Calculated properties

* Ba₂FeNi₃P₈ in P4̄m2: r²SCAN total magnetic moment per atom 0.12 μ_B/atom
* VSn₂PtS₈ in P2/m, -1.2% uniaxial strain along [100]: HSE (remark: doubtful: the cells may be in different spin or electronic states, so their differences needn't come from the stated change) total magnetic moment per atom 0.08 μ_B/atom
* CoPt₂Cu in P4/mmm: BEEF-vdW total magnetic moment per atom 0.64 μ_B/atom
* Fe₂Pd₃ in Cmcm, spins up-down-up-down: DFT-LDA total magnetic moment per atom 0.00 μ_B/atom
* Cu₂Cr₃SbSe₈ in R3̄m, spins up-up-down: OFR2 total magnetic moment per atom 0.20 μ_B/atom
* Ti₂Fe₂In in P4/mbm: r²SCAN (remark: doubtful) total magnetic moment per atom 0.59 μ_B/atom
* cubic KMnCl₃: GGA-PBEsol total magnetic moment per atom 0.00 μ_B/atom
* PtPd3Ni4 in I4/mmm, +3% biaxial strain in the (001) plane, other dimensions held: r²SCAN total magnetic moment per atom 0.62 μ_B/atom